With DFT-r2SCAN, we obtain for CrIrSi2 (P21/c) a volume of 14 Å³ per atom.

With r2SCAN+rVV10, we obtain for VOSe (C2/m) an energy of formation of -1.6 eV per atom.

Calculations on the silver copper oxide Ag₂Cu₂O₃ (I4₁/amd) with r2SCAN+U yield a shear modulus of 18 GPa and a Young's modulus of 53 GPa.

With G0W0 with the Bethe-Salpeter equation (from r2SCAN), we obtain for CaBe(CO3)2 (Pc) a theoretical optical gap by G0W0 and the Bethe-Salpeter equation of 6.77 eV, an energy of the lowest direct exciton by G0W0 and the Bethe-Salpeter equation of 6.77 eV and a theoretical binding energy of the exciton that the optical gap counts of 2.15 eV.